Computed values

methylated amorphous SiO2 (a model of SiOCH), with 2.8 Si-CH3 and 1.4 OH per nm², reaction FC6H4NH2 → C6H5FN* + H* (by N-H scission, opening one of the surface's Si-O bonds), 1.45 nm² cell, gas at 10 Pa
functional: transition-state theory on r2SCAN+rVV10
remark: this method missed its lab check on sticking probabilities; one patch of a glass that a learned potential made; the product can fall back, so it assumes a further step that takes 1 s; the slab may have a lower form
log10 of the net turnover frequency in s⁻¹ at 150 °C, neglecting competing reactions: -8.3
log10 of the net turnover frequency in s⁻¹ at 250 °C, neglecting competing reactions: -9.2
log10 of the net turnover frequency in s⁻¹ at 350 °C, neglecting competing reactions: -10.0
log10 of the net turnover frequency in s⁻¹ at 450 °C, neglecting competing reactions: -10.5